With DFT (r2SCAN), we obtain for an O atom (bonded to 3 Ga; 3.27 Å from the defect) at an O vacancy holding two H (charge 0; as two H on metals; the missing O was bonded to 4 Ga; nearest metals Ga at 1.8 Å, Ga at 2.1 Å, Ga at 2.2 Å, Ga at 2.3 Å and Ga at 3.2 Å) in amorphous Ga2O3 (remark: not checked against measurements; a learned potential made the glass; with the core hole its sign may differ) an initial-state O 1s core-level shift (CLS) from the mean O binding energy in the defect-free film of -0.01 eV and an initial-state O 1s core-level binding energy shift relative to the same atom in the defect-free structure of -0.15 eV.

Calculations on the reaction HI* → H* + I* on Ru(0001) with RPBE//rev-vdW-DF2 (remark: not checked against measurements) yield an energy of reaction with all species adsorbed separately of -2.24 eV.

With r2SCAN with a full core hole, we obtain for an O atom (neighbours Ga at 1.85 Å (which has 4 O), Ga at 1.86 Å (4 O), Zn at 2.00 Å (4 O); 2.83 Å from the defect) at an O vacancy (charge +2; the missing O was bonded to 1 In and 2 Ga; nearest metals In at 2.1 Å, Ga at 2.6 Å, Ga at 2.7 Å, Ga at 2.8 Å and Zn at 3.0 Å) in InGaZnO₄ with an amorphous structure (remark: such values missed their lab check; a learned potential made the glass; includes a lasting rearrangement of the glass) an oxygen K-edge absorption threshold shift ΔE relative to the same atom in the absence of the defect of -0.42 eV and a defect-induced shift of the same atom's O K-edge absorption centroid of -0.12 eV.

Calculations on interstitial Al (Alᵢ) in Al₃Hf (#139) (Al-Al split interstitial at an Al site, axis close to ⟨001⟩, Al3Ti-type (D0_22) structure) with DFT (r2SCAN) yield a point-defect relaxation volume from a 108-site supercell calculation of 16.6 Å^3.

With rev-vdW-DF2, we obtain for an AbC AbC-stacked parallel PtSe₂-on-HfSe₂ heterobilayer (site letters run upward, cations lowercase and anions uppercase, layers constrained to equal in-plane lattice constants) (remark: not checked against measurements) an Ev vs. top-surface vacuum level of -5.714 eV and a conduction band edge Ec relative to the vacuum level on the upper side of -5.285 eV.

With B2GP-PLYP-D3(BJ)//ωB97X-D3(BJ), we obtain for the gas-phase dissociative ionization e⁻ + YCl2(OEt) → YCl2⁺ + OEt + 2 e⁻ (remark: not checked against measurements; a structure keeps a stray imaginary mode) a thermodynamic energy threshold E_thr at 0 K of 11.68 eV.

Calculations on the etch step (*Si)(*SiF)2SiF + H2O(g) + H2O(g) → (*Si)(*SiF)2Si(OH) + HF(g) + H2O(g) (H2O replacing F, with a second H2O as the proton's relay) on Si(110) with a monolayer of F (one on each outermost Si atom) (supercell cross-section 1.25 nm²) with rev-vdW-DF2//r2SCAN+rVV10 (remark: not checked against measurements) yield a total adsorption energy of the two co-adsorbed reactants (negative for exothermic adsorption) of -1.04 eV, a ΔE (separated reactants → separated products) of 0.18 eV, an E(adsorbed products) − E(separated reactants) of -0.29 eV and a ΔE for desorbing both volatile reaction products of 0.47 eV.

With HSE06 on r2SCAN geometries, we obtain for an O atom (neighbours Ga at 1.89 Å (which has 5 O), Ga at 1.98 Å (5 O), In at 2.16 Å (5 O); 2.41 Å from the defect) at interstitial H (charge 0; as H on metal; nearest metals Ga at 1.7 Å, Ga at 2.7 Å, In at 2.9 Å, Ga at 3.0 Å and Ga at 3.1 Å) in amorphous oxide with a metal composition of In:Ga:Zn = 1:2:1 (remark: a learned potential made the glass; this form is never the stable one in HSE06) an integrated s spin density within the atom's PAW sphere of 0.003 electrons and a p component of the local spin magnetization in the PAW sphere of 0.063 electrons.

Calculations on an N atom (in C9H24HfN3; bonded to 2 C and Hf; accepting an H bond from N; one of 3 alike) of the adsorbed product of the step N-H* + Hf(NEtMe)4 → N-Hf(NEtMe)3* + HNEtMe on β-Si₃N₄(0001) surface with 6.0 NH₂ and 6.0 NH groups per nm² (adsorption density 0.67 nm⁻²) with PBEsol ΔSCF on r2SCAN+rVV10 geometries (remark: its lab check passed, but had no case like this; the product may have lower forms) yield a N 1s core-electron binding energy (CEBE) from the adsorbate-free substrate's vacuum level on a scale anchored to one measured line of 401.46 eV and a N 1s core-level shift with respect to the substrate line of 0.91 eV.

With HSE06 on r2SCAN+rVV10 geometries, we obtain for the AbA BaB configuration of single-layer MoSSe atop single-layer WSe₂ with the S face of the S-Mo-Se sandwich in contact (site letters run upward, cations lowercase and anions uppercase, layers constrained to equal in-plane lattice constants) (remark: not checked against measurements) a calculated band gap Eg of 0.9 eV.

Calculations on a free-standing (010) film of 6 cation layers cut from monoclinic (P21/c) HfO2 (with 1 H2O taken up on each face per 26 Å² cell) with r2SCAN+rVV10 (remark: not checked against measurements; sensitive to the arrangement of H; the k-mesh can miss a band edge) yield an ionisation potential referenced to the higher of the two faces' vacuum levels of 7.13 eV, an ionisation energy on the lower-vacuum-level side of 6.84 eV, an EA (higher-vacuum-level surface) of 2.39 eV, an electron affinity of the surface with the lower vacuum level of 2.09 eV and a calculated band gap Eg (counting any surface states) of 4.7 eV.

Calculations on heavily doped Si (Fd-3m) with C substituting for 1.56% of the host atoms (7.7×10²⁰ cm⁻³) (non-SOC calculation, ordered array of neutral impurities, host at its undoped r2SCAN lattice constants) with TASK on r2SCAN geometries (remark: the same calculation in HSE06 missed its lab check) yield a calculated shift in bandgap energy from the undoped to the doped crystal (host-like band edges) of -0.008 eV.

Calculations on the model's 15 Al atoms bonded to four O in the amorphous Al2O3 in a stack of a-Al₂O₃/a-Si₃N₄ stack with PBEsol on HSE06 geometries (remark: atoms' shifts narrowly missed their lab check; one small model of the interface; the frozen core made Al's shifts 12% off in test molecules) yield a mean initial-state Al 2p binding energy shift relative to the average in the amorphous Al₂O₃ interior of -0.06 eV, a lowest initial-state contribution to the aluminum 2p chemical shift from the mean peak position inside the amorphous Al₂O₃ of -0.95 eV and a maximum initial-state Al 2p XPS chemical shift, measured from the mean peak position inside the amorphous Al₂O₃ of 0.41 eV.

Calculations on a surface Co atom (bonded to 2 H and 9 Co; 0.1 Å above the adsorbate-free surface's top heavy atom) beside reacted Si2H6 (split into H4Si2 (on Co) and 2 × H (on Co)) on bare Co(0001) (coverage 1.19 per nm²) with RPBE ΔSCF on r2SCAN+rVV10 geometries (remark: its lab check passed, but had no case like this; its calibration, in a metal, may not carry over; other products may be lower; about the mean of a spin-split line) yield a Co 2p3/2 core-level binding energy relative to EF (calibrated against one experimental peak) of 778.14 eV.

Calculations on the reaction Ru(EtCp)(dmpd) → Ru(EtCp)* + dmpd* (Ru(EtCp)(dmpd) = (2,4-dimethylpentadienyl)(ethylcyclopentadienyl)ruthenium) on bare Cu(111) (0.88 nm² cell) with rev-vdW-DF2//r2SCAN+rVV10 (remark: not checked against measurements) yield a ΔE_rxn (separated reactants → adsorbed products, surface annealed) of 0.21 eV.

With HSE06 on r2SCAN+rVV10 geometries, we obtain for a freestanding (110)-oriented Hf₀.₅Zr₀.₅O₂ thin film 6 cation layers thick, cut from the ferroelectric orthorhombic Pca2_1 phase ([001] polar axis, Hf and Zr on alternating atomic planes, pristine surfaces) (remark: not checked against measurements) a surface energy per unit area (mean of both faces) of 1.6 J/m2, an E_rel (reference: bulk monoclinic P21/c) of 669.6 meV per cation, an energy of the uncleaved crystal above the bulk monoclinic phase (space group P21/c) of 67.1 meV per cation and an absolute vacuum-level difference between the two surfaces of 0.01 eV.